- near-interface Ge dangling bond backed by three Ge, Al2O3 on Ge(001), 0.7 Å into the Ge from interface 1, the upper (001) face of Ge against Al2O3, total charge 0, reaction: Ge-H → H in one of that atom's back bonds: HSE06 hybrid DFT (remark: one path at one site in one model; a route with other bond changes is lower; not checked against measurements) forward activation energy 1.09 eV, activation energy for the reverse reaction, Ea,r 0.53 eV
- CHCHNH2 on the Ni/Si-terminated NiSi(010) surface (b < a < c setting): r²SCAN+rVV10//rev-vdW-DF2 (remark: the same calculation in rev-vdW-DF2 missed its lab check) formation energy referenced to gas-phase CH4, NH3 and H2 1.44 eV
- perovskite-phase GdScO3, film orientation: (111), biaxial strain: 0%, SG: P21/c, axes: pseudocubic a ≤ b ≤ c, T: 0 K, single domain, constant strain: DFT (PBEsol) (remark: not checked against measurements; functionals give different space groups) orientationally averaged static dielectric constant 29.4, static k value in the film thickness direction 27.4, total (electronic + ionic) dielectric constant along a 33.6, total (electronic + ionic) dielectric constant along b 27.4, c-axis static dielectric constant 27.4
- InAl3As4 (indium aluminum arsenide) in #215, K substituting for Al, ordered phase of the alloy: HSE06 hybrid DFT full width at half maximum of the emission band at room temperature for electron capture at charge -1 0.26 eV
- Mo3Al in Pm-3n, interstitial B, most stable site, B next to 5 Mo and 2 Al, B taken from α-rhombohedral B: r²SCAN+rVV10 on rescaled r²SCAN geometries (remark: not checked against measurements) solution energy E_sol excluding zero-point energy 2.53 eV
- monoclinic HfO2 in P21/c, Lu on Hf's site next to Nb on Hf's site, charge -1, spin 1/2, about C1 symmetry: r²SCAN on HSE06 geometries N↑ − N↓ summed over all Hf atoms 0.06 electrons, N↑ − N↓ summed over all Lu atoms 0.00 electrons, N↑ − N↓ summed over all Nb atoms 0.74 electrons, N↑ − N↓ summed over all O atoms 0.20 electrons
- Σ51 (117)[1-10] symmetric tilt grain boundary in fcc Cu, T = 0 K, tension ⊥ GB, fixed transverse cell, 48-site bicrystal, min. width 2.5 Å, GB–GB distance 12 Å, E_cut = 450 eV: r2SCAN meta-GGA mean lateral stress at the highest normal stress, tension positive 12.5 GPa, shear stress acting on the interface plane at the normal-stress maximum 0.0 GPa
- Co(CO)3(NO)* → Co(CO)2(NO)* + CO* step on a mixed Al/Co-terminated CoAl(110) slab carrying 3.3 co-adsorbed C2H5 per nm², periodic surface cell of 0.91 square nanometres: rev-vdW-DF2 (remark: this method missed its lab check on clean surfaces' barriers; the saddle has no imaginary mode on a rigid slab; the clean surface's value is doubtful; further bonds break past the saddle) transition-state destabilisation relative to the clean surface, both energies referenced to the gas (positive = less stable) -0.22 eV
- NH3-assisted reaction of H2O with Si(SiH3)2F-H (Si cluster model) that breaks the Si–H bond in aqueous solution, plus 3 explicit H2O, etchant conc. 1 M, proceeding associatively: ωB97M-V/C-PCM//B3LYP-D4 (remark: this method missed its lab check) ΔG‡(25 °C, largest rise from reactants or any earlier minimum) 57.8 kJ/mol, per-bond log10 TST rate (rate in s⁻¹) for 1 M etchant at T = 25 °C 2.7
- α-cristobalite SiO2(101) with 4.9 single silanols per nm², I atom (in HIOSb; bonded to Sb; accepting an H bond from O) of the adsorbed product of the step O-SbI2* + H2O → O-SbI(OH)* + HI (earlier: SbI3 binds at O-H and loses I as HI), coverage 0.61 per nm²: HSE06 ΔSCF on r²SCAN+rVV10 geometries (remark: its lab check passed, but had no case like this; the product may have lower forms; less sure, as electrons probably drifted into a level that the hole pulls down) I 3d5/2 binding energy (referenced to the vacuum level of the adsorbate-free surface, calibrated to one measured line) 626.12 eV
- monoclinic zirconia, C substituting for O, O sublattice position coordinated by 4 Zr atoms, mean separation 2.21 Å, total spin magnetization 0 μB (charge state 0), 1 μB (charge state -1), metastable state of the 0 defect: r2SCAN meta-GGA (remark: one charge is never the lowest (negative U); a lower electronic state was found; the host also self-traps holes; such energies were too low in their lab check) photon energy of vertical emission on hole capture at charge -1, if radiative 0.22 eV
- amorphous indium gallium oxide with an atomic In:Ga ratio of 1:5, Ga atom (bonded to 4 O; 3.24 Å from the defect) at an O vacancy holding two H (charge +2; as one H on metal and a hydroxyl; the missing O was bonded to 3 Ga; nearest metals Ga at 1.8 Å, Ga at 2.1 Å, Ga at 2.1 Å, Ga at 3.1 Å and Ga at 3.6 Å): r2SCAN meta-GGA (remark: such values missed their lab check; a learned potential made the glass) NQCC C_Q for Ga-71 -14.2 MHz, asymmetry parameter of the nuclear quadrupole interaction 0.67